Crystal  Symmetry  Case  Theory  Remark  Result
Heusler TiCo2Al (110)  -  4.1 Å film  PBEsol  -  work function 4.41 eV
Hf3Zr2Ti2N7  C2/m  -  r2SCAN  -  lattice constant a 10.01 Å; lattice constant b 4.482 Å; lattice constant c 7.072 Å; density 9.645 g/cm³; mean distance to the nearest neighbour 2.196 Å; β of the conventional cell 98.19 °
La5NO2S4  C2/m  -  PBEsol  -  formation energy -2.58 eV per atom
B5N3P2  R3m  -  GW (G0W0@HSE06)  -  theoretical widest gap near the Fermi level 1.150 eV; theoretical gap between filled and empty levels 1.150 eV
ordered Hg0.625Zn0.375Te  P1  Al replacing Zn (site 2 of 3), 1 in 6  r2SCAN  -  lattice constant a 4.503 Å; lattice constant b 10.21 Å; lattice constant c 12.06 Å; mean distance from the doped site to its 4 nearest neighbours 2.677 Å; change in volume per atom 1.272 %
Ta5W4Pt  P4/mmm  (110) surface, 9.1 Å film  PBEsol  -  density of states within about 0.2 eV of the Fermi level 0.726 states/eV per atom
Y3ScGeBiTe2  Pm  -  PBEsol  -  volume 27.0 Å³ per atom
La2AsTe  R-3m  neutral As vacancy, 28-atom cell, from the pure elements  rMS-RPBEl  doubtful: it includes the strain energy of another functional's geometry  formation energy 4.02 eV